compound  symmetry  case  theory  nuclear quadrupole coupling constant of ¹⁷O [MHz]  Voronoi spin population of the atom [electrons]
monoclinic hafnium dioxide  P21/c  La–C complex (La_{Hf}–C_{O}), charge +2, spin 1/2, on the O site with 3 Hf at a mean 2.08 Å, about C1 symmetry, nucleus: O with 1 C at 1.40 Å and 3 Hf at 2.22 to 2.39 Å, 1.4 Å from the atom with the most spin  r²SCAN on HSE06 geometries  -6.78  0.101